Compound, Case, Theory, Remark, Piezoelectric tensor element e33 [C/m2], Piezoelectric tensor element e31 [C/m2], Piezoelectric tensor element e15 [C/m2], "Thin-film piezoelectric stress constant e31,f (clamped) [C/m2]"
wurtzite-structure AlN containing 8.33 at.% magnesium and 8.33 at.% silicon relative to total cations, "(0001) film, equibiaxial strain +2%, one SQS realization (Al40Mg4Si4N48), single polarization domain", LDA, not checked against measurements, 2.08, -0.55, -0.23, -1.34